When TaWSe3Te (space group Pm, monoclinic) is calculated with BEEF-vdW, the average volume per atom is 24 Å³ per atom.

When Cd2Be4S3Se3 (space group P3m1, trigonal) is calculated with PET-MAD-S 1.6 (machine-learned potential), the softest optical mode frequency at q = 0 (negative if unstable) is 34.79 1/cm.